Computed values

Q: What does rev-vdW-DF2 give for solid Fe3(CO)9S2 (molecular crystal, space group P-1, 2 formula units per primitive cell)?
A: The shortest intermolecular Fe···O distance is 3.85 angstrom.